NiGaCrO4 [P4_122] was studied in r2SCAN+U, where its mean Bader charge (Ni) equals 1.32 e, its mean Bader charge (Ga) equals 1.93 e, its mean Bader charge (Cr) equals 1.88 e and its mean Bader charge (O) equals -1.28 e. Within r2SCAN, CdPtF6 [R-3] is found to have a mean Bader charge (Cd) of 1.57 e, a mean Bader charge (Pt) of 2.06 e and a mean Bader charge (F) of -0.61 e. La2IrAgGe4 [Amm2] was studied in r2SCAN, where its mean Bader charge (La) equals 1.57 e, its mean Bader charge (Ir) equals -1.23 e, its mean Bader charge (Ag) equals -0.57 e and its mean Bader charge (Ge) equals -0.33 e. Within r2SCAN+U, BiScCr2O6 [R3] is found to have a mean Bader charge (Bi) of 1.98 e, a mean Bader charge (Sc) of 2.10 e, a mean Bader charge (Cr) of 1.86 e and a mean Bader charge (O) of -1.30 e.